RPBE ΔSCF on r²SCAN+rVV10 geometries gives an O atom (in CH3O2S; bonded to S, and to Ru of the surface; one of 2 alike) of reacted MeSO3H (split into CH3O2S (on Ru) and OH (on Ru)) on bare Ru(0001) (coverage 0.99 per nm²) (remark: its lab check passed, but had no case like this; other products may be lower) an O 1s binding energy (referenced to the Fermi level, calibrated to one measured line) of 530.92 eV. HISS predicts that the O-site N dopant in a-InGaZnO4 (parent site O, CN = 4: Zn (1.91 Å), In (2.16, 2.16, 2.29 Å)) (remark: a learned potential made the glass; not checked against measurements, and a related check on crystals missed; one site in one model) has a (+1/-1) thermodynamic transition level below the conduction band edge of 1.55 eV and a (+1/-1) thermodynamic transition level above the valence band edge of 1.88 eV. r²SCAN-D4//ωB97X-D3(BJ) predicts that the gas-phase dissociative electron attachment e⁻ + Ge(OH)(OtBu) → Ge(OtBu)⁻ + OH (remark: not checked against measurements) has a thermochemical threshold at 0 K of 3.62 eV. r²SCAN+rVV10 gives S-covered Ni(100) at a coverage of 8.3 S atoms/nm², starting from the clean surface (cell area 0.96 nm²) (remark: from a provisional projection) a S-Ni ICOHP (avg.), added S attached to 4 Ni of -2.44 eV and an avg. S-Ni bond order from ICOBI, added S on 4 Ni of 0.37. ωB97M-V//PBE0-D3(BJ) predicts that the gas-phase reaction Co(acac)3 → Co(acac)2 + acac (acac: acetylacetonato) (remark: not checked against measurements; the functionals disagree widely) has a bond dissociation enthalpy at 298 K of 177.7 kJ/mol, a Gibbs free energy of reaction at 298 K and 1 bar of 101 kJ/mol, a Gibbs free energy of reaction at 500 K and 1 bar of 46 kJ/mol and a Gibbs free energy of reaction at 700 K and 1 bar of -8 kJ/mol. LAK + Boltzmann transport with a constant mean free path predicts that Al3Zr5C (P63/mcm) (cell and coordinates from the r²SCAN meta-GGA) (remark: the same calculation in r2SCAN missed its lab check; so anisotropic that a polycrystal's value can lie far from the mean) has an initial slope dρ_H/dB of the ordinary Hall resistivity for B ∥ a at 295 K (negative if electron-like) of -5.23 ×10⁻¹⁰ m³/C, a low-field ordinary RH (295 K, H ∥ c) of 15.1 ×10⁻¹⁰ m³/C and an ordinary Hall effect (OHE) coefficient averaged over orientations at 295 K (weak field, negative for electrons) of 1.56 ×10⁻¹⁰ m³/C. RPBE ΔSCF on r²SCAN+rVV10 geometries predicts that a Si atom (bonded to 3 H and Cl, and to Si of the surface) of intact adsorbed SiH3Cl on bare NiSi(010), in the setting Pnma, whose b is the shortest axis (coverage 0.89 per nm²) (remark: its lab check passed, but had no case like this; the thin slab distorts; the surface is metastable, as it has a lower form; partly dissociated, with a bond stretched by over 18%; at best metastable, as a reacted form is lower) has a Si 2p3/2 binding energy (referenced to the Fermi level, calibrated to one measured line) of 100.16 eV and a Si 2p3/2 core-level shift with respect to the substrate line of 0.48 eV. r2SCAN predicts that Ru_i in Al3YN4 (Cm) (ordered alloy) has a Bader charge on Ru for defect charge state q = 0 of -0.52 e, a Bader charge on Ru for defect charge state q = -1 of -1.00 e and a Bader charge on Ru for defect charge state q = -2 of -1.45 e. r²SCAN ΔSCF gives C on O's site next to interstitial H in bixbyite In2O3 (Ia-3) (charge -1, atom: O with 4 In at 2.09 to 2.36 Å, 2.8 Å from the defect) (remark: such values missed their lab check) a change in oxygen 1s binding energy from its perfect-crystal value of -0.79 eV, an initial-state term of ΔEB(O 1s) (defective minus perfect crystal) of -0.72 eV and a final-state term of the O 1s CLS (referenced to the defect-free bulk) of -0.07 eV. PBEsol gives Pca2₁ ZrO2 with Lu on 12.5% and Nb on 12.5% of the cation sites (no applied stress, one SQS realization with cell contents Zr24Lu4Nb4O64) (remark: not checked against measurements) an a-axis lattice constant of 5.258 Å, a b of 5.049 Å and a unit-cell parameter c of 5.075 Å. ωB97M-V/SMD//B3LYP-D4 with 12 explicit outer waters plus a DLPNO-CCSD(T) correction found without them gives the dissociation of aqueous [TaCl(OH)4(H2O)] into H⁺ and [TaOCl(OH)3(H2O)]⁻ (remark: the same calculation in ωB97M-V/SMD missed its lab check; the method's mean absolute error on like measurements is 1.9 log units) a −log Ka at 25 °C of 0.5. DD-PBE0 on HSE06 geometries predicts that Ge on N's site in wurtzite GaN (P63mc) (charge +2, spin 3/2, about C3v symmetry, nucleus: N with 4 Ga at 1.90 to 1.97 Å, 3.2 Å from the atom with the most spin, mean of 3 alike) has an a_iso(¹⁴N) of 3.49 MHz, a ¹⁴N anisotropic hyperfine constant b (A∥ = a + 2b) of 1.61 MHz, a ¹⁴N NQCC of 0.56 MHz and a Voronoi spin population of the atom of 0.089 electrons. r2SCAN predicts that an O atom (neighbours In at 2.06 Å (which has 5 O), In at 2.09 Å (6 O), In at 2.10 Å (5 O)) in amorphous 10:1:1 indium-gallium-zinc oxide (melt-quench model no. 1, without defects) (remark: not checked against measurements; a learned potential made the glass) has a ΔEB(O 1s, initial state) with respect to the pristine-film O average of -0.02 eV. LDA on r²SCAN+rVV10 geometries predicts that a suspended 4-cation-layer-thick TiO2 membrane cut parallel to the (101) plane of anatase (I41/amd) (2×1 slab, coverage of 2 NH3 per 39 Å² on each face) (remark: not checked against measurements; these methods wrongly put other TiO2 phases below rutile) has an E_rel (refs. bulk P42/mnm rutile and free NH3, 0 K) of -95.6 meV per cation and a total energy of the uncleaved crystal relative to that of bulk rutile (space group P42/mnm) of -35.8 meV per cation. CCSD(T)//PBE0-D3(BJ) gives the gas-phase reaction La(iPr)3 → LaH(iPr)2 + propene (remark: not checked against measurements; the saddle lies below the separated products) a Δ‡H at 298 K (one step) of 60.9 kJ/mol. PBE0-D3(BJ)//ωB97X-D3(BJ) predicts that gaseous FeH(CO) (name: carbonylhydridoiron) (remark: not checked against measurements) has a vertical ionization potential of 8.54 eV, an adiabatic ionisation energy of 7.89 eV, a VEA of 0.62 eV, an adiabatic electron affinity (AEA) of 0.80 eV and a vertical electron detachment energy of the anion of 0.94 eV. ωB97M-V/C-PCM//B3LYP-D4 gives the aqueous cleavage of the Si-N bond of Si(NH2)2F-NHSiH3 (a cluster model of silicon nitride) by OH⁻ (2 further explicit waters, etchant at 1 mol/L, associative path) (remark: this method missed its lab check; ωB97M-V's Si-N barriers are far below those from measured etch rates) a Gibbs free energy barrier at 25 °C (largest rise from the reactants or any preceding minimum) of 45.4 kJ/mol and a log10 k (Eyring, per bond, k in s⁻¹, 25 °C, 1 M etchant) of 4.8. r2SCAN predicts that t-phase (P42/nmc) HfO2 with Y and Gd dopants on 6.25% and 6.25% of the cation sites and compensating vacancies on 3.12% of the O sublattice (no applied stress, one SQS realization with cell contents Hf28Y2Gd2O62) (remark: the same calculation in r2SCAN+rVV10 missed its lab check; the tetragonal cell is distorted, and is tetragonal only on average) has a direction-averaged clamped-strain static permittivity of 34.4, a lowest principal static dielectric constant at constant strain of 30.1, a second-largest principal static permittivity at constant strain of 31.3 and a largest principal low-frequency dielectric constant, clamped (fixed strain) of 41.7. r2SCAN gives an O atom (bonded to 2 In and 1 Zn; 3.65 Å from the defect) at interstitial H (charge -1; as a hydroxyl; nearest metals Zn at 2.5 Å, In at 2.7 Å, In at 2.8 Å, Ga at 2.9 Å and Zn at 2.9 Å) in amorphous 2:2:1 indium-gallium-zinc oxide (remark: not checked against measurements; a learned potential made the glass; it may ionize in a larger cell; metals trap two of the electrons, and in HSE06 such forms are almost never as stable as charge +1; includes a lasting rearrangement of the glass; without the cell's charged background, about 0.2 eV higher per unit of positive charge; with the core hole its sign may differ) a ΔEB(O 1s, initial state) with respect to the pristine-film O average of -0.47 eV and an O 1s binding energy shift in the initial-state approximation, relative to the same atom without the defect of 0.19 eV. transition-state theory on rev-vdW-DF2//r²SCAN+rVV10 (no better than guessing on published processes) gives the initial uptake of RuO4 after the inhibitor CF3COOH (100 Pa; a full layer wherever it stays) on bare TiN(100) versus amorphous SiO2 with 4.1 OH per nm² (precursor partial pressure 10 Pa) (remark: this method missed its lab check on sticking probabilities; first steps on ideal surfaces, not a film's selectivity; one patch of a glass that a learned potential made; the limits are for a further step that takes 1 s or no time; the slab has a lower form; this approach missed its lab check on selectivity; uptake on TiN(100) is rough) a lower bound of log10 of the TiN(100)-to-SiO2 uptake-rate ratio at 150 °C of -21.2, a lower bound of log10 of the TiN(100)-to-SiO2 uptake-rate ratio at 250 °C of -17.2, a lower bound of log10 of the TiN(100)-to-SiO2 uptake-rate ratio at 350 °C of -16.0, an upper bound on log10(r_TiN(100)/r_SiO2) at 150 °C of -8.7, an upper bound on log10(r_TiN(100)/r_SiO2) at 250 °C of -4.8 and an upper bound on log10(r_TiN(100)/r_SiO2) at 350 °C of -1.9. transition-state theory on r²SCAN+rVV10 predicts that the reaction HfCp(OMe)3 → Hf(C5H5)(OMe)2* + OMe* (opening one of the surface's Si-Si bonds; HfCp(OMe)3 = (cyclopentadienyl)trimethoxohafnium) on silicon (100) surface, 2×1 dimer reconstruction, with one hydrogen atom on each dimer atom (surface cell area 1.18 nm², p = 10 Pa) (remark: this method missed its lab check on sticking probabilities; a lower path may exist; with estimated vibrations) has a log10 of the attempt frequency for reaction from the adsorbed state in s⁻¹ at 250 °C of 11.4 and a log10 of the surface reaction rate constant relative to the adsorbed state, k in s⁻¹, T = 250 °C of -9.2. r²SCAN+rVV10 gives MeOH adsorbed on fluorinated monoclinic HfO2(001), with 7.6 bridging F per nm² (molecular adsorption, coverage 0.95 nm⁻²) (remark: not checked against measurements; one of several forms of this termination; the surface is metastable, as it has a lower form) a binding energy to the surface (negative if bound) of -1.54 eV. RPBE predicts that Cr_Au in gold (Fm-3m) has a m_loc(Cr defect), sign relative to the total moment of the cell of 3.76 Bohr magnetons. transition-state theory on HSE06-D3(BJ)//r²SCAN+rVV10 with a ωB97M-V cluster correction gives the reaction SiHCl* → Si* + HCl(g) (elimination from an adsorbed fragment; the group's Cl leaves with one of its own H atoms) bridging neighbouring atoms of two dimers in one row (Ge and Ge) on 2×1-reconstructed Si(001) with a single atomic layer of Ge at the surface, otherwise H-saturated (surface supercell of 2.36 nm²) (remark: not checked against measurements) a log10 of k in 1/s for the activated step at a temperature of 400 °C of -7.2, a log10 of k in 1/s for the activated step at a temperature of 600 °C of -2.3, a log10 of k in 1/s for the activated step at a temperature of 800 °C of 0.8 and a log10 of k in 1/s for the activated step at a temperature of 1000 °C of 2.9. HSE06 gives the (N_P–V_P) defect complex in zinc blende gallium phosphide (F-43m) (lowest formation energy configuration for each q) (remark: not checked against measurements) a lowest eigenvalue of the elastic dipole tensor in charge state +1, with the Fermi level at the VBM (positive for lattice expansion) of -22.1 eV, an intermediate principal value of the elastic dipole tensor (positive = expansive) for charge state +1, Fermi level at the VBM of -14.5 eV and a P_max(q = +1, EF = E_VBM), largest eigenvalue of the elastic dipole tensor (positive = expansion) of -8.9 eV. ωB97X-D3(BJ) gives gaseous SiHBr (name: bromosilylene) a Hirshfeld atomic charge of Si of 0.23 e, a Hirshfeld atomic charge of H of -0.10 e and a Hirshfeld atomic charge of Br of -0.13 e. HSE06 on r²SCAN+rVV10 geometries gives a rutile TiO2 supercell (16 formula units) with 1 Al substituting for Ti and 1 Cl for O (lowest-energy config. found, stress = 0, SG Cm) (remark: not checked against measurements; the rutile cell can't hold a distortion that may lower it) a calculated energy gap of 3.5 eV. r²SCAN+rVV10 predicts that the reaction 1/2 F2(g) → F(surface) on initially bare Cu(110), after adsorbing 8.4 F per nm² (0.72 nm² cell) (remark: this method missed its lab check) has a mean differential reaction energy over the range from zero to this coverage of -3.26 eV and a ΔEr averaged over the coverage interval starting at 5.6 nm⁻² and ending at this coverage of -2.92 eV. ωB97M-V//ωB97X-D3(BJ) predicts that the reaction Pd(CO)(g) + e⁻ → Pd⁻(g) + CO⁺(g) + e⁻ (remark: not checked against measurements) has a thermochemical threshold at 0 K of 15.53 eV. LAK + Boltzmann transport with a constant mean free path predicts that Ca2Pt2In (C2/c) (r2SCAN structure, axes b < c < a) (remark: the same calculation in r2SCAN missed its lab check; the mean Hall coefficient's sign depends on the scattering that is assumed) has an ordinary Hall effect (OHE) coefficient averaged over orientations at 295 K (weak field, negative for electrons) of 3.31 ×10⁻¹⁰ m³/C. ωB97M-V/SMD//B3LYP-D4 with no outer waters gives aqueous [RuF5(H2O)]⁻ (octahedral, triplet) a net atomic charge of ruthenium from intrinsic atomic orbitals of 1.91 e, an average F ligand charge (IAO) of -0.62 e, a net charge of the inner-sphere water molecule in the intrinsic atomic orbital basis of 0.22 e, a most positive IAO partial charge among the hydrogen atoms of 0.452 e and a spin density condensed to the ruthenium atom of 1.68. harmonic transition-state theory on rev-vdW-DF2 predicts that the reaction Al(CH3)2F* → Al(CH3)F* + CH3* on Mo(321) (remark: this method missed its lab check on barriers) has a log10 k_fwd (s⁻¹) at 200 °C of 12.8, a log10 k_fwd (s⁻¹) at 300 °C of 13.0, a log10 k_fwd (s⁻¹) at 400 °C of 13.1, a common logarithm of the rate constant of the back reaction in s⁻¹ per site, at 300 °C and unit coverages of 6.3 and a log10 of the reactive uptake coefficient per gas-surface collision at T = 300 °C of 0.0.